First-principles data

r²SCAN gives Sr₂Ir₁₂Si₇ (P-3) a L* (CIELAB colour) of 77, a CIE a* of 1, a color parameter b* of 3 and a C*_ab of 3. r²SCAN gives AgAu₄Zn₅ (P4/mmm) a L* (CIELAB colour) of 85, a CIE a* of 2, a color parameter b* of 2 and a C*_ab of 3. r²SCAN predicts that BaCa₄Au₅ (P4/mmm) has a L* (CIELAB colour) of 68, a CIE a* of 18, a color parameter b* of -4 and a C*_ab of 19. r²SCAN gives PbFCl-type europium oxide chloride (P4/nmm) a L* (CIELAB colour) of 41, a CIE a* of 2, a color parameter b* of 5 and a C*_ab of 5. r²SCAN predicts that Sc₆MgAl (P4/mmm) has a L* (CIELAB colour) of 77, a CIE a* of 4, a color parameter b* of 12 and a C*_ab of 12. r²SCAN gives PdPt2B (Cmcm) a L* (CIELAB colour) of 81, a CIE a* of 2, a color parameter b* of 6 and a C*_ab of 6. r²SCAN gives Sr₂Au₄In₃Ga (P-4m2) a L* (CIELAB colour) of 88, a CIE a* of -1, a color parameter b* of 5 and a C*_ab of 5. r²SCAN gives SrAg₂Zn₉ (R-3m) a L* (CIELAB colour) of 85, a CIE a* of 1, a color parameter b* of -2 and a C*_ab of 2. r²SCAN predicts that ScRh₄B₄ (P4₂/nmc) has a L* (CIELAB colour) of 77, a CIE a* of 0.00, a color parameter b* of -2 and a C*_ab of 2. r²SCAN gives BaCa₆Mg (R-3m) a L* (CIELAB colour) of 87, a CIE a* of 0.00, a color parameter b* of 4 and a C*_ab of 5. r²SCAN gives La₂IrGa₇ (P-4m2) a L* (CIELAB colour) of 83, a CIE a* of -1, a color parameter b* of 7 and a C*_ab of 7. r²SCAN predicts that W₂RhIr₅ (Amm2) has a L* (CIELAB colour) of 81, a CIE a* of -2, a color parameter b* of -2 and a C*_ab of 2. r²SCAN gives ScZr₂Ge₂ (P4/mbm) a L* (CIELAB colour) of 75, a CIE a* of -1, a color parameter b* of 2 and a C*_ab of 2. r²SCAN predicts that HfRhSn (P-62m) has a L* (CIELAB colour) of 77, a CIE a* of -3, a color parameter b* of 0.00 and a C*_ab of 3. r²SCAN gives L21 Rh₂CuSn a L* (CIELAB colour) of 78, a CIE a* of 1, a color parameter b* of 6 and a C*_ab of 6. r²SCAN gives tI32-BaGe₃ a L* (CIELAB colour) of 81, a CIE a* of -1, a color parameter b* of 4 and a C*_ab of 4. r²SCAN gives Sc₂Mg₅Zn (Amm2) a L* (CIELAB colour) of 82, a CIE a* of 0.00, a color parameter b* of 9 and a C*_ab of 9. r²SCAN gives Mg₄PdGa₂ (Cmmm) a L* (CIELAB colour) of 84, a CIE a* of 3, a color parameter b* of 0.00 and a C*_ab of 3. r²SCAN predicts that Zr₄CuC₂ (Cmcm) has a L* (CIELAB colour) of 69, a CIE a* of 2, a color parameter b* of 2 and a C*_ab of 3. r²SCAN gives Sc2CrFe3 (P63/mmc) a L* (CIELAB colour) of 79, a CIE a* of 1, a color parameter b* of 3 and a C*_ab of 3. r²SCAN gives Sr₂MgCu₄Ge₃ (P-4m2) a L* (CIELAB colour) of 77, a CIE a* of 3, a color parameter b* of 10 and a C*_ab of 11. r²SCAN gives Sr₂Pt₄AgSi₃ (P-4m2) a L* (CIELAB colour) of 78, a CIE a* of 2, a color parameter b* of 6 and a C*_ab of 6. r²SCAN predicts that LaPtAu (Imm2) has a L* (CIELAB colour) of 71, a CIE a* of 1, a color parameter b* of -4 and a C*_ab of 4. r²SCAN gives Ba₂AuSi (Cmcm) a L* (CIELAB colour) of 66, a CIE a* of -4, a color parameter b* of 7 and a C*_ab of 8. r²SCAN predicts that La₂PtZn₄Ga₃ (P-4m2) has a L* (CIELAB colour) of 81, a CIE a* of -1, a color parameter b* of 6 and a C*_ab of 6. r²SCAN gives Y₃RhIrPtZn₃ (P-6) a L* (CIELAB colour) of 77, a CIE a* of 2, a color parameter b* of 1 and a C*_ab of 3. r²SCAN gives Pt₂RhIn (I4/mmm) a L* (CIELAB colour) of 81, a CIE a* of 0.00, a color parameter b* of -1 and a C*_ab of 1. r²SCAN predicts that SrTaGe3 (P63/mmc) has a L* (CIELAB colour) of 77, a CIE a* of 2, a color parameter b* of 3 and a C*_ab of 4. r²SCAN gives TiPdZn (I4mm) a L* (CIELAB colour) of 75, a CIE a* of 4, a color parameter b* of 6 and a C*_ab of 7. r²SCAN gives LaSc₂Zr (R3m) a L* (CIELAB colour) of 83, a CIE a* of 1, a color parameter b* of -1 and a C*_ab of 2. r²SCAN gives NiCuZn₄ (C2/m) a L* (CIELAB colour) of 77, a CIE a* of 4, a color parameter b* of -4 and a C*_ab of 6. r²SCAN gives Ca₂LaSi₄ (Immm) a L* (CIELAB colour) of 65, a CIE a* of 6, a color parameter b* of -7 and a C*_ab of 9.